Simulation summary

[r²SCAN] hafnium chromium nitride (Hf₄CrN₄) [I4/m]: density of states within about 0.4 eV of the Fermi level = 0.332 states/eV per atom, spin polarisation near the Fermi level = -1.62 %, largest spin moment on one atom = 2.142 μB
[HISS] Ti₃C₂Si [P6₃/mmc], Lu dopant on a Ti site (6-fold site), on 1 of 24 sublattice sites: density of states within about 0.4 eV of the Fermi level = 0.245 states/eV per atom
[r²SCAN] sodium mercury selenide (Na₂HgSe₂) [I4/mmm]: formation energy = -0.87 eV per atom
[rSCAN] MgCd₂Y₃PtCu₂ [Amm2]: density of states within about 0.4 eV of the Fermi level = 0.779 states/eV per atom
[r²SCAN] SbIn3S6 [P21/m]: electron effective mass = 0.46 electron masses
[GGA-PBEsol] AgCu₇ intermetallic [P4/mmm], (110) surface, 9.2 Å slab: surface energy = 1.58 J/m²
[vdW-DF-cx] BaCo2Ga9 [P6/mmm], neutral Ga vacancy (10-fold site), 24-atom cell: density of states within about 0.4 eV of the Fermi level = 0.359 states/eV per atom
[SOGGA] yttrium bismuth vanadium oxide (YBiV₂O₈) [I-4m2], (100) surface, 7.2 Å slab: ionization energy = 7.17 eV
[MS0] silver zinc gallium selenide (AgZn₂GaSe₄) [I-42m], Cl dopant on a Se site, on 1 of 16 sublattice sites (remark: doubtful: it includes the strain energy of another functional's geometry): substitution energy = 1.01 eV
[r²SCAN+SOC] CaAgGe2 [Pnma], (110) surface, 9.2 Å film: work function = 4.05 eV
[mBEEF] Co₃Ni₃Cu intermetallic [P6₃/m]: magnetic moment = 1.11 μB per atom
[HISS] indium chromium manganese oxide (In₂CrMnO₆) [P1]: calculated widest gap near the Fermi level = 3.400 eV, calculated gap between filled and empty levels = 3.400 eV, largest spin moment on one atom = 3.531 μB
[r²SCAN] Mg4In5Ga [P4/mmm], Cd substituting for Ga, 1 in 4 (remark: doubtful: the k-mesh, or the interpolation on it, may be too coarse): lattice constant a = 3.240 Å, lattice constant c = 21.61 Å, mean distance from the doped site to its 12 nearest neighbours = 3.206 Å, change in volume per atom = 0.473 %
[optB88-vdW] ordered Hf₀.₅Zr₂.₅C₂ [C2/m] (remark: doubtful: it includes the strain energy of another functional's geometry): formation energy = -0.87 eV per atom
[HSE] RbCdGeAs2 [P-1], (010) surface, 15.6 Å film: calculated band gap = 1.50 eV
[GFN1-xTB (tight binding)] ordered Sn₀.₆Ge₀.₄ [Imma]: volume = 29.5 Å³ per atom
[r²SCAN] copper germanide (Cu₅Ge) [Cmmm], (100) surface, 3.6 Å slab: mean distance to the nearest neighbour = 2.464 Å, distance between the film's outermost nuclei = 1.859 Å, shortest distance between two atoms = 2.428 Å
[HSE] Ca₃Au₄Zn₂In₂ intermetallic [P-3m1], neutral In-on-Au antisite (3-fold site), relative to the pure elements, supercell of 33 atoms (remark: doubtful: it includes the strain energy of another functional's geometry): formation energy = 0.79 eV
[r²SCAN+rVV10] indium gallium aluminum phosphide (In₂Ga₃Al₃P₈) [Pm], Si dopant on an Al site (site 2 of 3), on 1 of 6 sublattice sites: substitution energy = 2.08 eV
[WC] Nb₃MoCN₂(100) [Immm], 6.5 Å slab: work function = 3.20 eV
[GGA-PBEsol] TlMnVCl6 [P312]: density of states within about 0.2 eV of the Fermi level = 0.733 states/eV per atom, spin polarisation near the Fermi level = 100 %, shear modulus (Hill average) = 9.18 GPa, Young's modulus (Hill average) = 24.20 GPa, elastic constant C11 = 45.52 GPa, elastic constant C12 = 20.54 GPa
[mBEEF] GaAlNP [Cm], neutral Ga vacancy (next to 2 N), relative to the pure elements, supercell of 36 atoms (remark: doubtful: it includes the strain energy of another functional's geometry): formation energy = 3.24 eV
[GGA-PBEsol] Ge₂C [I4₁/amd], neutral interstitial Ge, cell size N_atoms = 30: density of states within about 0.4 eV of the Fermi level = 0.184 states/eV per atom
[HSE] Pd₃Au₈ intermetallic [C2/m] (remark: doubtful: it includes the strain energy of another functional's geometry): formation energy = -0.12 eV per atom